- ordered Hf0.5Zr0.5O2 (Pc, #7), complex formed by a vacancy on the oxygen sublattice and a vacancy on the oxygen sublattice (VO–VO), on the O site with 2 Hf + 2 Zr neighbours at a mean 2.19 Å and the O site with 2 Hf + 2 Zr neighbours at a mean 2.19 Å, net spin 1 μB at charge -1 and 0 μB at charge -2, metastable configuration at charge -2: DFT (r2SCAN) (remark: one charge is never the lowest (negative U); such energies were too low in their lab check) E_abs for electron photoemission to the conduction band from q = -2 (vertical) 0.75 eV